First-principles data

| compound | symmetry | theory | remark | result |
|---|---|---|---|---|
| Bi3O2S3 | I4/mmm | r2SCAN and r2SCAN+rVV10 | has imaginary modes | high-frequency relative permittivity 12.0; phonon contribution to the static permittivity 87.5; index of refraction 3.47; refractive index anisotropy (Δn) 0.815; sub-gap reflectivity R 0.305; α_e 30.8 Å³ per formula unit |
| CaZn2 | Imma | r2SCAN | - | plasma frequency along the a axis 5.1 eV; plasma frequency along the b axis 4.2 eV; plasma frequency ω_p along c 4.7 eV |
| InGeS3 | P-31m | r2SCAN+rVV10 and r2SCAN | - | average longitudinal optical (LO) phonon energy 31 meV |
| CuGaTeSe | Cc | r2SCAN | - | RMS displacement per Cartesian direction of Te atoms at 0 K 3.8 pm; RMS displacement per Cartesian direction of Te atoms at 300 K 9.6 pm |